1. O interstitial near the amorphous Al2O3/amorphous SiO2 interface, interface 2, depth 0.1 Å into a-SiO2, CN(Al) = 1 and CN(O) = 1 for charge +1, CN(Al) = 3 for charge -2: HSE06 (remark: one site in one model; a metastable level; this method missed its lab check) energy of the vertical -1 → -2 charge transition level measured from the valence band edge of amorphous Al2O3 3.02 eV, relaxation energy after the vertical transition from charge -1 to -2 1.79 eV, energy of the vertical -2 → -1 charge transition level measured from the valence band edge of amorphous Al2O3 0.27 eV, relaxation energy after the vertical transition from charge -2 to -1 0.96 eV, configuration coordinate displacement ΔQ for the -1/-2 transition 4.2 amu^½ Å